DFT results

crystal & space group & method & result \\
\hline
ThAlH$_{2}$ & Cmcm & r²SCAN+rVV10 & charge-current spin polarization P$_{j}$ (majority spin positive) 0.0 %; rms Fermi velocity 6.15 10⁵ m/s; min. plasma freq. over all directions 3.36 eV; ρλ 13.2 10⁻¹⁶ Ω m²; minimum ρλ over the transport axes 9.1 10⁻¹⁶ Ω m²; ρ × λ (worst-case axis) 24.2 10⁻¹⁶ Ω m² \\
monoclinic TaNi$_{3}$ & - & r²SCAN & charge-current spin polarization P$_{j}$ (majority spin positive) 0.0 %; min. plasma freq. over all directions 2.11 eV; free-carrier plasma frequency along the direction where it is highest 3.40 eV; ρλ 20.9 10⁻¹⁶ Ω m²; minimum ρλ over the transport axes 13.9 10⁻¹⁶ Ω m²; ρ × λ (worst-case axis) 35.1 10⁻¹⁶ Ω m² \\
MoMn$_{2}$B$_{4}$ & Immm & r²SCAN & charge-current spin polarization P$_{j}$ (majority spin positive) -18 %; min. plasma freq. over all directions 4.21 eV; free-carrier plasma frequency along the direction where it is highest 4.80 eV; ρλ 11.4 10⁻¹⁶ Ω m²; minimum ρλ over the transport axes 10.2 10⁻¹⁶ Ω m²; ρ × λ (worst-case axis) 14.0 10⁻¹⁶ Ω m² \\
Ba$_{3}$Pd$_{2}$Bi$_{2}$S & R-3m & r²SCAN & charge-current spin polarization P$_{j}$ (majority spin positive) 0.0 %; min. plasma freq. over all directions 0.19 eV; free-carrier plasma frequency along the direction where it is highest 4.15 eV; ρλ 29.9 10⁻¹⁶ Ω m²; minimum ρλ over the transport axes 20.0 10⁻¹⁶ Ω m²; rms Fermi velocity 5.28 10⁵ m/s \\
Li2RhPt & P-6m2 & r²SCAN+rVV10 & charge-current spin polarization P$_{j}$ (majority spin positive) 8 %; rms Fermi velocity 7.51 10⁵ m/s; min. plasma freq. over all directions 1.13 eV; ρλ 9.0 10⁻¹⁶ Ω m²; minimum ρλ over the transport axes 6.1 10⁻¹⁶ Ω m²; ρ × λ (worst-case axis) 170.5 10⁻¹⁶ Ω m² \\
PdTa$_{2}$Se$_{6}$ & C2/m & r²SCAN+rVV10 & charge-current spin polarization P$_{j}$ (majority spin positive) 0.0 %; rms Fermi velocity 3.63 10⁵ m/s; min. plasma freq. over all directions 0.28 eV; ρλ 81.7 10⁻¹⁶ Ω m²; minimum ρλ over the transport axes 32.8 10⁻¹⁶ Ω m²; maximum plasma frequency 2.56 eV \\
Ba$_{3}$Ge$_{2}$N$_{2}$ & P2$_{1}$/m & r²SCAN+rVV10 & charge-current spin polarization P$_{j}$ (majority spin positive) 0.0 %; Fermi velocity 4.40 10⁵ m/s; min. plasma freq. over all directions 0.39 eV; ρλ 56.1 10⁻¹⁶ Ω m²; minimum ρλ over the transport axes 19.7 10⁻¹⁶ Ω m²; free-carrier plasma frequency along the direction where it is highest 3.32 eV \\
CaRhP & Pnma & r²SCAN & charge-current spin polarization P$_{j}$ (majority spin positive) 0.0 %; min. plasma freq. over all directions 1.83 eV; free-carrier plasma frequency along the direction where it is highest 3.63 eV; ρλ 20.7 10⁻¹⁶ Ω m²; minimum ρλ over the transport axes 14.1 10⁻¹⁶ Ω m²; ρ × λ (worst-case axis) 43.0 10⁻¹⁶ Ω m² \\
Ba$_{4}$Pd$_{3}$Si$_{5}$ & R3 & r²SCAN & charge-current spin polarization P$_{j}$ (majority spin positive) 0.0 %; min. plasma freq. over all directions 1.82 eV; free-carrier plasma frequency along the direction where it is highest 1.92 eV; ρλ 43.8 10⁻¹⁶ Ω m²; minimum ρλ over the transport axes 39.9 10⁻¹⁶ Ω m²; ρ × λ (worst-case axis) 46.1 10⁻¹⁶ Ω m² \\
Mn$_{2}$PtAl & I4/mmm & r²SCAN & charge-current spin polarization P$_{j}$ (majority spin positive) 0.0 %; min. plasma freq. over all directions 3.21 eV; free-carrier plasma frequency along the direction where it is highest 4.58 eV; ρλ 14.9 10⁻¹⁶ Ω m²; minimum ρλ over the transport axes 12.8 10⁻¹⁶ Ω m²; ρ × λ (worst-case axis) 22.3 10⁻¹⁶ Ω m² \\
CaNi$_{2}$Si & P6$_{3}$/mmc & r²SCAN & charge-current spin polarization P$_{j}$ (majority spin positive) 0.0 %; min. plasma freq. over all directions 2.60 eV; free-carrier plasma frequency along the direction where it is highest 6.49 eV; ρλ 10.2 10⁻¹⁶ Ω m²; minimum ρλ over the transport axes 7.5 10⁻¹⁶ Ω m²; ρ × λ (worst-case axis) 37.1 10⁻¹⁶ Ω m² \\
ordered VGa$_{0.75}$Al$_{2.25}$ & Pmm2 & r²SCAN & charge-current spin polarization P$_{j}$ (majority spin positive) 0.0 %; min. plasma freq. over all directions 0.96 eV; free-carrier plasma frequency along the direction where it is highest 1.41 eV; ρλ 81.8 10⁻¹⁶ Ω m²; minimum ρλ over the transport axes 49.1 10⁻¹⁶ Ω m²; ρ × λ (worst-case axis) 126.2 10⁻¹⁶ Ω m² \\
PdGa5 & I4/mcm & r²SCAN+rVV10 & charge-current spin polarization P$_{j}$ (majority spin positive) 0.0 %; rms Fermi velocity 9.22 10⁵ m/s; min. plasma freq. over all directions 3.87 eV; ρλ 18.9 10⁻¹⁶ Ω m²; minimum ρλ over the transport axes 11.3 10⁻¹⁶ Ω m²; ρ × λ (worst-case axis) 28.7 10⁻¹⁶ Ω m² \\
LaCuSb$_{2}$ & Cmcm & r²SCAN+rVV10 & charge-current spin polarization P$_{j}$ (majority spin positive) 0.0 %; rms Fermi velocity 8.26 10⁵ m/s; min. plasma freq. over all directions 0.96 eV; ρλ 23.5 10⁻¹⁶ Ω m²; minimum ρλ over the transport axes 15.4 10⁻¹⁶ Ω m²; ρ × λ (worst-case axis) 262.0 10⁻¹⁶ Ω m² \\
Ni$_{2}$TaTe$_{3}$ & P2$_{1}$/m & r²SCAN+rVV10 & charge-current spin polarization P$_{j}$ (majority spin positive) 0.0 %; rms Fermi velocity 2.99 10⁵ m/s; min. plasma freq. over all directions 0.65 eV; ρλ 42.9 10⁻¹⁶ Ω m²; minimum ρλ over the transport axes 18.1 10⁻¹⁶ Ω m²; ρ × λ (worst-case axis) 278.8 10⁻¹⁶ Ω m² \\
Nb$_{3}$Sb & Pm-3n & r²SCAN & charge-current spin polarization P$_{j}$ (majority spin positive) 0.0 % \\
NiS & P4/nmm & r²SCAN+rVV10 & charge-current spin polarization P$_{j}$ (majority spin positive) 0.0 %; rms Fermi velocity 3.82 10⁵ m/s; min. plasma freq. over all directions 1.96 eV; ρλ 8.4 10⁻¹⁶ Ω m²; minimum ρλ over the transport axes 6.0 10⁻¹⁶ Ω m²; ρ × λ (worst-case axis) 40.6 10⁻¹⁶ Ω m² \\
YRh2Si2 & I4/mmm & r²SCAN & charge-current spin polarization P$_{j}$ (majority spin positive) 0.0 % \\
Mo2SbS2 & P21/m & r²SCAN & charge-current spin polarization P$_{j}$ (majority spin positive) 0.0 % \\
Li$_{2}$BiSb & Fm-3m & r²SCAN & charge-current spin polarization P$_{j}$ (majority spin positive) 0.0 %; min. plasma freq. over all directions 9.81 eV; free-carrier plasma frequency along the direction where it is highest 9.81 eV; ρλ 8.2 10⁻¹⁶ Ω m²; minimum ρλ over the transport axes 8.2 10⁻¹⁶ Ω m²; ρ × λ (worst-case axis) 8.2 10⁻¹⁶ Ω m² \\
BaGaSi & P-6m2 & r²SCAN+rVV10 & charge-current spin polarization P$_{j}$ (majority spin positive) 0.0 %; rms Fermi velocity 5.59 10⁵ m/s; min. plasma freq. over all directions 2.23 eV; ρλ 22.7 10⁻¹⁶ Ω m²; minimum ρλ over the transport axes 17.7 10⁻¹⁶ Ω m²; ρ × λ (worst-case axis) 52.1 10⁻¹⁶ Ω m² \\
FeIr$_{4}$Zn$_{3}$ & Im-3m & r²SCAN & charge-current spin polarization P$_{j}$ (majority spin positive) 0.0 %; min. plasma freq. over all directions 5.23 eV; free-carrier plasma frequency along the direction where it is highest 5.23 eV; ρλ 11.4 10⁻¹⁶ Ω m²; minimum ρλ over the transport axes 11.4 10⁻¹⁶ Ω m²; ρ × λ (worst-case axis) 11.4 10⁻¹⁶ Ω m² \\
PbY2O2 & I4/mmm & r²SCAN & charge-current spin polarization P$_{j}$ (majority spin positive) 0.0 % \\
W3P & I-42m & r²SCAN & charge-current spin polarization P$_{j}$ (majority spin positive) 0.0 %; min. plasma freq. over all directions 2.67 eV; free-carrier plasma frequency along the direction where it is highest 3.19 eV; ρλ 18.3 10⁻¹⁶ Ω m²; minimum ρλ over the transport axes 14.2 10⁻¹⁶ Ω m²; ρ × λ (worst-case axis) 21.5 10⁻¹⁶ Ω m² \\